Calculated properties

## O2 adsorbed on α-cristobalite SiO2(101) with 2.4 OSiMe3 and 2.4 OH per nm², coverage 0.61 per nm², reacted: CH3O2 (with CH3 from the surface, on Si)
r2SCAN+rVV10 results
remark: not checked against measurements; one of several forms of this termination; other products may be lower
energy change on reactive adsorption of the gas-phase molecule (negative if exothermic): -1.96 eV

## TMA adsorbed on Si(100)-(2×1) with one Br on each dimer atom, coverage 0.85 per nm², reacted: split into AlC2H6Br (with Br from the surface, unbound) and CH3 (on Si), 1 Al-C bond opened
rev-vdW-DF2//r2SCAN+rVV10 results
remark: not checked against measurements; counts from the monomer, though the vapour can be largely dimers; other products may be lower
energy change on reactive adsorption of the gas-phase molecule (negative if exothermic): -1.36 eV